Calculated properties

With DFT-PBEsol, we obtain for Cu2HgGeS2Se2 (Fmm2) a volume of 21.1 Å³ per atom. With HSE06+D3(BJ), we obtain for CH4N2Se (P2_12_12) (remark: doubtful) a hole mass (harmonic mean over directions) of 1.223 m_e. Calculations on InGa2AlP2N2 (P2) with DFT-PBEsol yield a density of states within about 0.2 eV of the Fermi level of 0.084 states/eV per atom. With DFT (r2SCAN), we obtain for Sc3Zn4Si4 (Immm) a lattice constant a of 3.969 Å, a lattice constant b of 6.547 Å, a lattice constant c of 13.77 Å, a density of 4.720 g/cm³, a mean distance to the nearest neighbour of 2.530 Å and a shortest distance from Zn to its first shell of neighbours of 2.381 Å.